When the product complex of the gas-phase protolysis WOF4 + HBr → WOBrF3 + HF (singlet) is calculated with PBE0-D3(BJ)//ωB97X-D3(BJ) (remark: not checked against measurements), the 298 K enthalpy referenced to the isolated reactants is -8.4 kJ/mol. We ran r²SCAN+rVV10 on a free-standing (001) slab of polar orthorhombic (Pca21) ZrO2 with 6 cation layers (c polar, 53 Å² 1×2 cell, 2 × (OH⁻ on the P+ surface, H⁺ on the P− surface), 1 Sr replacing Zr in the outermost cation layer at P+, 1 oxygen vacancy per cell) (remark: not checked against measurements) and found that its mean doping-induced bond-vector change in cation layer 1 from the positive polar face is 0.92 Å, its mean doping-induced bond-vector change in cation layer 2 from the positive polar face is 0.25 Å, its mean doping-induced bond-vector change in cation layer 3 from the positive polar face is 0.08 Å, its mean doping-induced bond-vector change in cation layer 4 from the positive polar face is 0.03 Å, its mean doping-induced bond-vector change in cation layer 5 from the positive polar face is 0.02 Å and its mean doping-induced bond-vector change in cation layer 6 from the positive polar face is 0.01 Å. We ran r²SCAN on HSE06 geometries on W_Al in wurtzite AlN (charge +1, spin 1, about C3v symmetry, nucleus: N with 4 Al at 1.91 to 1.99 Å and 1 W at 2.72 Å, 2.72 Å from the atom with the most spin) and found that its ¹⁴N quadrupole coupling constant e²qQ/h is 0.97 MHz and its spin density integrated over the atom's Voronoi cell is 0.012 electrons. When an ordered monolayer of the amine C8H19N (R-NH2 → RNH2*, R = octyl) on clean (110) facet of RuAl (Γ = 5.32 molecules nm⁻², 2/cell) is calculated with rev-vdW-DF2 (remark: this kind of calculation missed its lab check; r2SCAN+rVV10's magnetism here may be an artefact; such tilts were far too large), the mean tilt angle θ of the tails relative to the surface normal is 19.5 deg. When a Sc_Hf-N_O pair in ferroelectric orthorhombic HfO2 (charge +1, spin 1/2, on the O site with 3 Hf at a mean 2.10 Å, about C1 symmetry, nucleus: Hf with 6 O at 2.04 to 2.21 Å and 1 N at 2.19 Å, 2.19 Å from the atom with the most spin) is calculated with HSE06 (remark: the electron may be partly the host's own), the spin density integrated over the atom's Voronoi cell is -0.008 electrons, the local p-channel spin population (PAW-sphere projection) is -0.001 electrons and the atomic d spin population ρd (PAW sphere) is -0.009 electrons. We ran r²SCAN ΔSCF on r²SCAN+rVV10 geometries on a C atom (in C10H10O3Sc; bonded to H, O and 2 C; one of 2 alike) of the adsorbed product of the step O-Sc(C5H5)2* + O3 → O-Sc(C5H5)(C5H5O3)* (earlier: ScCp3 binds at O-H and loses Cp as CpH) on α-cristobalite SiO2(101) slab with single (Q3) silanols at a coverage of 4.9 nm⁻² (at a coverage of 0.61/nm²) (remark: its lab check passed, but had no case like this; the product may have lower forms) and found that its binding energy Eb of the carbon 1s level with respect to the vacuum level of the surface without adsorbates (calibrated to one measured line) is 291.67 eV. We ran HSE06 on N_O defect near the interface between amorphous HfO2 and the amorphous In3GaZn2O8 beneath it (layer: amorphous In3GaZn2O8, distance from interface 1: 0.5 Å, bonded atoms: 1 Ga + 1 Hf + 1 Zn) (remark: one site in one model; this method missed its lab check) and found that its isotropic part of the 14N hyperfine tensor at the atom with the largest spin, charge state +3 is 25.9 MHz. We ran binary-encounter-Bethe (BEB) theory on G0W0 levels//ωB97X-D3(BJ) on gaseous SnMe(NMe2)3 (name: tris(dimethylamido)(methyl)tin) (remark: not checked against measurements) and found that its total electron impact ionisation cross-section at 8 eV is 0.0422 Å², its total electron impact ionisation cross-section at 10 eV is 1.04 Å², its total electron impact ionisation cross-section at 12 eV is 2.37 Å², its total electron impact ionisation cross-section at 15 eV is 5.53 Å², its total electron impact ionisation cross-section at 20 eV is 13.1 Å² and its total electron impact ionisation cross-section at 30 eV is 23.9 Å².